DFT results

Task: estimate the r2SCAN meta-GGA result for BaRu4B4 (P42/n).
Answer: average Ba Bader charge 1.23 e, average Ru Bader charge -0.08 e and average B Bader charge -0.23 e

Q: What does r2SCAN meta-GGA give for Fe5Co2 (No. 2)?
A: The average Fe Bader charge is 0.07 e and the average Co Bader charge is -0.16 e.

Q: What does r2SCAN meta-GGA give for Ag4Au3In (No. 71)?
A: The average Ag Bader charge is 0.12 e, the average Au Bader charge is -0.42 e and the average In Bader charge is 0.80 e.

Task: estimate the r2SCAN meta-GGA result for SrMg2Al9 (No. 166).
Answer: average Sr Bader charge 1.25 e, average Mg Bader charge 1.52 e and average Al Bader charge -0.48 e

Q: What does r2SCAN meta-GGA give for Au2Zn2Ga (Pmmn)?
A: The average Au Bader charge is -0.84 e, the average Zn Bader charge is 0.54 e and the average Ga Bader charge is 0.61 e.

Q: What does r2SCAN meta-GGA give for Pb7V4O8F18 (No. 14)?
A: The average Pb Bader charge is 1.64 e, the average V Bader charge is 2.38 e, the average O Bader charge is -0.92 e and the average F Bader charge is -0.76 e.

Q: What does r²SCAN+rVV10 give for CsAuPuSe3 (Cmcm)?
A: The average Cs Bader charge is 0.80 e, the average Au Bader charge is -0.14 e, the average Pu Bader charge is 1.79 e and the average Se Bader charge is -0.82 e.

Task: estimate the r²SCAN+rVV10 result for C7H4AgNO5 (No. 14).
Answer: average Ag Bader charge 0.66 e, average C Bader charge 0.35 e, average O Bader charge -0.92 e, average N Bader charge 0.39 e and average H Bader charge 0.27 e

Task: estimate the r2SCAN meta-GGA result for ScRuSb (No. 189).
Answer: average Sc Bader charge 1.56 e, average Ru Bader charge -0.80 e and average Sb Bader charge -0.77 e

Q: What does r2SCAN meta-GGA give for Sm2Cr2C3 (No. 12)?
A: The average Sm Bader charge is 1.55 e, the average Cr Bader charge is 0.99 e and the average C Bader charge is -1.69 e.

Task: estimate the r2SCAN meta-GGA result for Sc2CrC3 (No. 55).
Answer: average Sc Bader charge 1.68 e, average Cr Bader charge 1.10 e and average C Bader charge -1.49 e

Q: What does r²SCAN+rVV10 give for ZrVSe4 (No. 12)?
A: The average Zr Bader charge is 1.97 e, the average V Bader charge is 1.43 e and the average Se Bader charge is -0.85 e.